Calculated properties

Within r²SCAN, Na$_{2}$TiOS$_{2}$ (P2$_{1}$/c, no. 14) is found to have a mean Bader basin volume (Na) of 9.5 Å³, a mean Bader basin volume (Ti) of 9.4 Å³, a mean Bader basin volume (O) of 18.7 Å³ and a mean Bader basin volume (S) of 37.9 Å³.

Within r²SCAN, the barium scandium iridium oxide Ba$_{3}$ScIr$_{2}$O$_{9}$ (P$\bar{3}$m1, no. 164) is found to have a resistivity times mean free path along worst axis of 77.7 ×10⁻¹⁶ Ω m² and a spin polarisation of current of -100 %.

Within r²SCAN, the Mn-Ti-Sn compound Mn$_{2}$TiSn (Fm$\bar{3}$m, no. 225) is found to have a magnetisation of 0.92 T and a spin polarisation at Fermi level of -37 %.

Within r²SCAN, the tantalum ruthenium boride Ta$_{3}$Ru$_{5}$B$_{2}$ (P4/mbm, no. 127) is found to have a permittivity at 633 nm (ε1) of 28 and a permittivity at 633 nm (ε2) of 24.